Computed values

With r2SCAN+rVV10, we obtain for the reaction Mo(cht)(CO)2* + H2 → Mo(cht)(CO)2(H2) (which leaves the surface) on Cu2O(100) with 5.6 bridging OH per nm² (a model of copper's native oxide), carrying the product of Mo(cht)(CO)3 → Mo(cht)(CO)2* + CO (1.43 nm² cell) (remark: not checked against measurements; the reference surface relaxed to a lower form) an activation barrier relative to the adsorbed state of 0.88 eV, a transition-state energy relative to the separated reactants of 0.78 eV, a ΔE_rxn (separated reactants → adsorbed products) of 0.33 eV, a reaction energy from the separated reactants to the separated products of 1.12 eV and a by-product desorption energy of 0.79 eV. With optB88-vdW//r2SCAN+rVV10, we obtain for trichloro(cyclopentadienyl)hafnium adsorbed on a full inhibitor layer of acetic acid (bound by AcOH + OH* → C2H3O2* + H2O; 6.7 per nm²), less one molecule per cell, on OH-terminated amorphous HfO2 (6.7 OH nm⁻²) (1.19 nm² cell) (remark: not checked against measurements; includes a rearrangement of the surface; one patch of a glass that a learned potential made) a non-dissociative adsorption energy (negative if bound) of -1.22 eV. With rev-vdW-DF2//r2SCAN+rVV10, we obtain for bis(1-dimethylamino-2-propoxo)copper adsorbed on clean TiN(100) surface (1.78 nm² cell) (remark: not checked against measurements; the adsorbed molecule has a nearly broken bond) a non-dissociative adsorption energy (negative if bound) of -4.01 eV. With transition-state theory on rev-vdW-DF2//r2SCAN+rVV10, we obtain for the reaction O-[C3H9Si]* + AlHMe2 → O-AlHMe* + [C3H9Si]Me (AlHMe2 = hydridodimethylaluminium) at a full inhibitor layer of (dimethylamino)trimethylsilane (bound by SiMe3(NMe2) + H* → SiC3H9* + C2H7N; 2.8 per nm²) on OH-terminated amorphous SiO2 (4.1 OH nm⁻²) (1.45 nm² cell, gas at 10 Pa) (remark: not checked against measurements; one patch of a glass that a learned potential made; the slab has a lower form; with estimated vibrations) a decadic logarithm of the rate coefficient in s⁻¹ for reaction out of the adsorbed state at 250 °C of 0.9. Calculations on the reaction Ru(EtCp)* + H2 → RuH* + EtCpH on amorphous TiO2 surface with an OH density of 4.1 nm⁻² and chemisorbed O-Ru(EtCp)* formed when Ru(EtCp)(NC4H4) reacts at O-H* and releases pyrrole (1.46 nm² cell, gas at 10 Pa) with transition-state theory on HSE06-D3(BJ)//r2SCAN+rVV10 (remark: not checked against measurements; from a constrained structure, not a true saddle; one patch of a glass that a learned potential made; with estimated vibrations) yield a common logarithm of the net per-site reaction rate in s⁻¹ at 150 °C, competition from other reactions ignored of -18.9, a common logarithm of the net per-site reaction rate in s⁻¹ at 250 °C, competition from other reactions ignored of -13.7, a common logarithm of the net per-site reaction rate in s⁻¹ at 350 °C, competition from other reactions ignored of -10.3 and a common logarithm of the net per-site reaction rate in s⁻¹ at 450 °C, competition from other reactions ignored of -7.8. Calculations on the reaction C3H7O* + H2 → iPrOH + H* at a full inhibitor layer of isopropanol (bound by iPrOH → C3H7O* + ½ H2; 3.8 per nm²) on bare Ru(0001) (1.57 nm² cell, gas at 10 Pa) with transition-state theory on rev-vdW-DF2//r2SCAN+rVV10 (remark: r2SCAN+rVV10 missed its lab check on layers' densities and losses; a lower path may exist) yield a log10(k_−1/s⁻¹) for the reverse step at 250 °C of 8.3 and a log10 of the probability of reaction per gas-surface collision at 250 °C of -5.2. Calculations on tetrakis(dimethylamido)molybdenum adsorbed on a-WO3 surface (4.1 OH nm⁻²) representing the native oxide of tungsten (1.46 nm² cell) with r2SCAN+rVV10 (remark: not checked against measurements; one patch of a glass that a learned potential made) yield a non-dissociative adsorption energy (negative if bound) of -2.06 eV. Calculations on the reaction Hf(NMe2)4 → Hf(NMe2)3* + NMe2* (Hf(NMe2)4 = tetrakis(dimethylamido)hafnium) at a full inhibitor layer of pyridine (bound by pyridine → C5H4N* + H*; 2.0 per nm²) on amorphous MoO3 slab with a surface OH density of 4.1 per nm², modeling the native oxide on molybdenum (1.46 nm² cell) with HSE06-D3(BJ)//r2SCAN+rVV10 (remark: not checked against measurements; a structure isn't fully relaxed; a surface atom is drawn up, over an unknown barrier; its electronic state is in doubt; one patch of a glass that a learned potential made) yield a ΔE_rxn (separated reactants → adsorbed products) of -1.21 eV. Calculations on the reaction Ru(EtCp)2 → Ru(EtCp)* + EtCp* (Ru(EtCp)2 = bis(ethylcyclopentadienyl)ruthenium) at a full inhibitor layer of imidazole (bound by imidazole → C3H3N2* + ½ H2; 6.1 per nm²), less one molecule per cell, on bare Cu(111) slab (1.48 nm² cell) with r2SCAN+rVV10 (remark: not checked against measurements; a surface atom is drawn up, over an unknown barrier; from a constrained structure, not a true saddle; its electronic state is in doubt) yield a transition-state energy relative to the separated reactants of 4.12 eV and an activation barrier relative to the adsorbed state of 4.90 eV. With transition-state theory on rev-vdW-DF2//r2SCAN+rVV10, we obtain for the reaction C2H3O2* → CH3* + CO2 at a full inhibitor layer of acetic acid (bound by AcOH → C2H3O2* + ½ H2; 5.2 per nm²) on clean c-TaN(100), distorted (1.54 nm² cell) (remark: r2SCAN+rVV10 missed its lab check on layers' densities and losses; a higher saddle may lie on the way; the ideal slab's distortion is peculiar to this cell; with estimated vibrations) a kB T² d ln k_fwd/dT at 250 °C of 2.64 eV, a log10 of the forward rate coefficient in s⁻¹ at 250 °C of -11.9 and a log10(k_−1/s⁻¹) for the reverse step at 250 °C of 7.1. Calculations on MoO2Cl2 adsorbed on a full inhibitor layer of 1-octanethiol (bound by OctSH → C8H17S* + ½ H2; 5.9 per nm²), less one molecule per cell, on bare Mo(110) (1.54 nm² cell, gas at 10 Pa) with transition-state theory on r2SCAN+rVV10 (remark: not checked against measurements; it binds more strongly between the inhibitors; the adsorbed precursor has a lower state, perhaps behind a barrier; the reference layer relaxed to a lower form; with estimated vibrations) yield a common logarithm of the fraction of sites occupied by the intact molecule at equilibrium at 400 °C, disregarding reactions of -7.3. With r2SCAN+rVV10, we obtain for the reaction MoOF3* + H2 → MoHOF2* + HF on amorphous Al2O3 with 7.2 OH per nm², carrying the product of O-H* + MoOF4 → O-MoOF3* + HF (1.11 nm² cell) (remark: not checked against measurements; one patch of a glass that a learned potential made; the slab has a lower form) a ΔE_rxn (separated reactants → adsorbed products) of 1.11 eV, a reaction energy from the separated reactants to the separated products of 1.36 eV and a by-product desorption energy of 0.25 eV. Calculations on the reaction C2H3O2* + H2 → AcOH + H* at a full inhibitor layer of acetic acid (bound by AcOH → C2H3O2* + ½ H2; 6.8 per nm²) on bare Co(0001) (1.47 nm² cell) with rev-vdW-DF2//r2SCAN+rVV10 (remark: r2SCAN+rVV10 missed its lab check on layers' densities and losses; other bonds change too) yield a reaction energy from the separated reactants to the separated products of 0.28 eV and a by-product desorption energy of 0.46 eV. Calculations on the reaction N-H* + Rh(acac)3 → N-Rh(acac)2* + Hacac (Rh(acac)3 = tris(acetylacetonato)rhodium) on a-Si3N4 with an areal density of 4.3 per nm² for NH2 and 4.3 per nm² for NH (2.33 nm² cell) with HSE06-D3(BJ)//r2SCAN+rVV10 (remark: r2SCAN+rVV10 missed its lab check on barriers; a lower path may exist; its edge-sharing tetrahedra may be unusually reactive; one patch of a glass that a learned potential made; the slab has a lower form) yield an activation barrier relative to the adsorbed state of 1.70 eV and a transition-state energy relative to the separated reactants of 0.47 eV. Calculations on Si2H6 adsorbed on buckled-dimer p(2×2) phase of the clean (100) face of germanium (1.28 nm² cell) with r2SCAN+rVV10 yield a shift in the slab cell's dipole moment caused by adsorption (positive end towards vacuum counted as positive) of 0.24 e Å, a shift in the adsorption energy due to zero-point vibrations of 0.01 eV and an adsorption entropy from harmonic vibrational frequencies at 250 °C and 1 bar of -140 J/(mol K). With HSE06-D3(BJ)//r2SCAN+rVV10, we obtain for the reaction Mo(PhEt)2 → Mo(PhEt)* + PhEt (Mo(PhEt)2 = bis(ethylbenzene)molybdenum) on 4H-SiC(0001) surface with each outermost Si atom capped by a single H (0.98 nm² cell) (remark: r2SCAN+rVV10 missed its lab check on barriers; a lower path may exist; crowded by its periodic images; on the hexagonally stacked one of this polytype's two terraces) an activation barrier relative to the adsorbed state of 2.16 eV. Calculations on the reaction Ru(chd)(CO)3 → RuC9H8O3* (in which its C bonds to the surface's O; Ru(chd)(CO)3 = tricarbonyl(1,3-cyclohexadiene)ruthenium) on disordered RuO2 layer on Ru(0001), with 3.8 OH per nm² (a model of ruthenium's native oxide) (1.57 nm² cell, gas at 10 Pa) with transition-state theory on r2SCAN+rVV10 (remark: this method missed its lab check on sticking probabilities; a lower, reacted state exists; one patch of a glass that a learned potential made) yield an Arrhenius activation energy of the reaction from the adsorbed state at 250 °C of 0.37 eV, a log₁₀ of the Arrhenius prefactor for the surface reaction starting from the adsorbed state, in s⁻¹, at 250 °C of 11.7, a decadic logarithm of the rate coefficient in s⁻¹ for reaction out of the adsorbed state at 250 °C of 8.1, a log10(k_−1/s⁻¹) for the reverse step at 250 °C of 4.6 and a log10(forward TOF / s⁻¹) at 250 °C, without the back reaction of 3.4. Calculations on tricarbonyl(trimethylenemethane)ruthenium adsorbed on Si(100)-(2×1), with one OH and one H on each dimer, and every OH on the same side of the row (1.18 nm² cell) with r2SCAN+rVV10 (remark: not checked against measurements) yield a non-dissociative adsorption energy (negative if bound) of -0.56 eV. With transition-state theory on rev-vdW-DF2//r2SCAN+rVV10 (no better than guessing on published processes), we obtain for the initial uptake of methoxo(methyl)bis(methylcyclopentadienyl)hafnium with no inhibitor on Si(110), with one H on each top Si atom versus amorphous SiO2 with 4.1 OH per nm² (precursor at 10 Pa) (remark: this method missed its lab check on sticking probabilities; first steps on ideal surfaces, not a film's selectivity; one patch of a glass that a learned potential made; the reference surface relaxed to a lower form; the slab has a lower form; this approach missed its lab check on selectivity) a log10 of the uptake rate on H-terminated Si(110) over that on SiO2 at 150 °C of -17.4, a log10 of the uptake rate on H-terminated Si(110) over that on SiO2 at 250 °C of -14.5 and a log10 of the uptake rate on H-terminated Si(110) over that on SiO2 at 350 °C of -12.0. Calculations on MoO2Cl2 adsorbed on Si0.5Ge0.5(100), with OH on each dimer's Si and H on its Ge, on alternate sides of the row (1.22 nm² cell) with r2SCAN+rVV10 (remark: a lower, reacted state exists; one random arrangement of the alloy) yield a d_min(Mo_molecule–O_surface) of 2.36 Å, a d_min(O_molecule–H_surface) of 1.96 Å and a d_min(Cl_molecule–H_surface) of 2.57 Å. Calculations on the reaction C4H9S* → C4H8 + SH* at a full inhibitor layer of butanethiol (bound by BuSH → C4H9S* + ½ H2; 5.4 per nm²) on bare Pt(111) (1.67 nm² cell) with transition-state theory on optB88-vdW//r2SCAN+rVV10 (remark: r2SCAN+rVV10 missed its lab check on layers' densities and losses; a higher saddle may lie on the way; the loss may only thin the layer; the reference surface relaxed to a lower form; with estimated vibrations) yield a common logarithm of the net per-site reaction rate in s⁻¹ at 150 °C, competition from other reactions ignored of -5.8, a common logarithm of the net per-site reaction rate in s⁻¹ at 250 °C, competition from other reactions ignored of -2.3, a common logarithm of the net per-site reaction rate in s⁻¹ at 350 °C, competition from other reactions ignored of 0.2 and a common logarithm of the net per-site reaction rate in s⁻¹ at 450 °C, competition from other reactions ignored of 2.0. Calculations on the reaction [C8H17S]* + MoCl5 → Cl* + [C8H17S]MoCl4* at a full inhibitor layer of 1-octanethiol (bound by OctSH → C8H17S* + ½ H2; 6.1 per nm²), less one molecule per cell, on bare W(110) slab (1.48 nm² cell, gas at 10 Pa) with transition-state theory on optB88-vdW//r2SCAN+rVV10 (remark: not checked against measurements; from a constrained structure, not a true saddle; the adsorbed precursor is ionized, so this holds only at about one per cell; the separated products may be too high; the top may be a constrained point on the way into the layer; with estimated vibrations) yield a common logarithm of the net per-site reaction rate in s⁻¹ at 250 °C, competition from other reactions ignored of 1.6, a common logarithm of the net per-site reaction rate in s⁻¹ at 400 °C, competition from other reactions ignored of 1.0 and a common logarithm of the net per-site reaction rate in s⁻¹ at 550 °C, competition from other reactions ignored of 0.7. Calculations on MoO2Cl2 adsorbed on a full inhibitor layer of bis(dimethylamino)dimethylsilane (bound by SiMe2(NMe2)2 → SiC4H12N* + C2H6N*; 1.3 per nm²) on clean C54-TiSi2(001) surface (1.57 nm² cell) with transition-state theory on rev-vdW-DF2//r2SCAN+rVV10 (remark: not checked against measurements; the slab has a lower form; with estimated vibrations) yield an Arrhenius activation energy of molecular desorption at 400 °C of 4.36 eV, a log10 of the rate coefficient for molecular desorption in s⁻¹ at 250 °C of -24.2, a log10 of the rate coefficient for molecular desorption in s⁻¹ at 400 °C of -14.8 and a log10 of the rate coefficient for molecular desorption in s⁻¹ at 550 °C of -8.8. With transition-state theory on r2SCAN+rVV10, we obtain for the reaction O-[C6H11]* + HfCl4 → O-HfCl3* + [C6H11]Cl* at a full inhibitor layer of 3-hexyne (bound by hexyne + H* → C6H11*; 2.8 per nm²), less one molecule per cell, on wurtzite CoO(0001) with 5.7 bridging OH per nm² (a model of cobalt's native oxide) (1.40 nm² cell, gas at 10 Pa) (remark: not checked against measurements; an unconfirmed saddle; other bonds change too; the product can fall back, so it assumes a further step that takes 1 s; with estimated vibrations) a common logarithm of the net per-site reaction rate in s⁻¹ at 150 °C, competition from other reactions ignored of -22.9, a common logarithm of the net per-site reaction rate in s⁻¹ at 250 °C, competition from other reactions ignored of -16.1 and a common logarithm of the net per-site reaction rate in s⁻¹ at 350 °C, competition from other reactions ignored of -11.9. Calculations on the reaction O-H* + MoCp2H2 → O-MoH2(C5H5)* + CpH (MoCp2H2 = bis(cyclopentadienyl)dihydridomolybdenum) on OH-terminated amorphous Ta2O5 (4.7 OH nm⁻²) (1.27 nm² cell) with HSE06-D3(BJ)//r2SCAN+rVV10 (remark: r2SCAN+rVV10 missed its lab check on barriers; one patch of a glass that a learned potential made; the slab has a lower form) yield an activation barrier relative to the adsorbed state of 2.51 eV and a transition-state energy relative to the separated reactants of 0.91 eV. Calculations on bis(ethylcyclopentadienyl)ruthenium adsorbed on a full inhibitor layer of aniline (bound by aniline → C6H6N* + ½ H2; 4.3 per nm²), less one molecule per cell, on bare NiAl(110) (0.92 nm² cell, gas at 10 Pa) with transition-state theory on optB88-vdW//r2SCAN+rVV10 (remark: not checked against measurements; crowded by its periodic images; with estimated vibrations) yield a common logarithm of the fraction of sites occupied by the intact molecule at equilibrium at 250 °C, disregarding reactions of -4.8. With transition-state theory on r2SCAN+rVV10, we obtain for the reaction O-[C3H9Si]* + MoCl5 → O-MoCl4* + [C3H9Si]Cl at a full inhibitor layer of (dimethylamino)trimethylsilane (bound by SiMe3(NMe2) + H* → SiC3H9* + C2H7N; 2.3 per nm²) on hydroxylated rutile SnO2(110), with 4.7 terminal OH and 4.7 bridging OH per nm² (1.29 nm² cell, gas at 10 Pa) (remark: not checked against measurements; from a constrained structure, not a true saddle; sensitive to the slab's thickness; the final products' energy is unknown; with estimated vibrations) a common logarithm of the net per-site reaction rate in s⁻¹ at 250 °C, competition from other reactions ignored of -24.5, a common logarithm of the net per-site reaction rate in s⁻¹ at 400 °C, competition from other reactions ignored of -19.1 and a common logarithm of the net per-site reaction rate in s⁻¹ at 550 °C, competition from other reactions ignored of -15.7.